Simulation summary

Crystal; Space group; Case; Functional; Remark; Surface formation energy [J/m²]; expt.
(1 1 0)-oriented kesterite AgCuZnSnSe4 surface; -; -; r2SCAN+rVV10; may be polar; 0.56; -
(2 1 -1)-oriented Ba3Pt2Zn2As4 surface; #12; -; r²SCAN; -; 0.56; -
Ta4AlC3; P63/mmc; (0001) surface; r²SCAN; -; 2.38; -
(0 2 1)-oriented Cu2ZnSnTe3Se surface; #8; -; r2SCAN+rVV10; -; 0.49; -
(1 1 0)-oriented half-Heusler TiPtSn surface; #216; -; r²SCAN; -; 1.85; -
(3 1 0)-oriented alpha-tantalum surface; -; -; r²SCAN; -; 2.75; Ta (bcc, Im-3m): mean surface energy = 2.9 J/m² (best value, extrapolated to 0 K)
Nb3Mo; Fm-3m; (331) surface; r²SCAN; -; 2.61; -
(1 0 2)-oriented NaLi2Ag2 surface; #123; -; r²SCAN; perhaps lowered by a distortion; 0.47; -
(1 0 0)-oriented spinel mercury chromite surface; -; -; r2SCAN+U; may be polar; 1.30; -
Ca2FeSbO6; P21/m; (010) surface; r²SCAN; -; 1.28; -
(3 3 1)-oriented Laves phase RbBi2 surface; -; -; r2SCAN+rVV10; -; 0.33; -
(2 1 1)-oriented Zr3Al2O surface; #213; -; r²SCAN; -; 1.90; -